[RPBE-D3//r2SCAN+rVV10] (N,N'-diisopropylacetamidinato)copper dimer adsorbed on α-cristobalite SiO2(101) with 4.9 single silanols per nm², 0.61 intact molecules per nm² (remark: the same calculation in r2SCAN+rVV10 missed its lab check): electronic adsorption energy ΔE_ads, exothermic negative = -1.60 eV
[vdW-DF2] BMe3 adsorbed on bare Ir(111), coverage 0.98 per nm², reacted: split into BC2H6 (on Ir) and CH3 (on Ir), 1 B-C bond opened (remark: the same calculation in r2SCAN+rVV10 missed its lab check; other products may be lower): E_ads for reactive adsorption from the gas phase (negative if exothermic) = -0.32 eV
[r2SCAN ΔSCF on r2SCAN+rVV10 geometries] gaseous tris(isopropylcyclopentadienyl)lanthanum (La(iPrCp)3), C atom (bonded to 3 H and C; the lower in binding energy of 2 such; one of 4 alike), single molecule in vacuum (remark: its lab check passed, but lacked some of these elements): E_B(C 1s) (E_vac = 0, calibrated to one experimental line) = 290.16 eV, C 1s CLS relative to C coordinated to 4 H in an isolated CH4 molecule = -0.68 eV, C 1s initial-state shift vs. C bound to 4 H in CH4(g) = 0.32 eV, final-state contribution to the C 1s core-level shift relative to C bonded to 4 H in gas-phase CH4 = -1.00 eV
[PBEsol ΔSCF on r2SCAN+rVV10 geometries] (111)-oriented TiN with O on every N site of the next growth layer and H attached to one of every three such O atoms, C atom (in C6H20N3Sn, which has no bond to the surface; bonded to 3 H and N; one of 6 alike) of reacted Sn(NMe2)4 (split into C6H20N3Sn (with H2 from the slab, with no bond to the surface) and C2H7N (with H from the slab, with no bond to the surface)), surface coverage 1.08 nm⁻² (remark: not checked against measurements; an idealized termination; other products may be lower; the hole is probably overscreened in this small cell): vacuum-referenced C 1s binding-energy shift (using the adsorbate-free surface work function) relative to C bonded to 3 H and N in gaseous Sn(NMe2)4 = -0.99 eV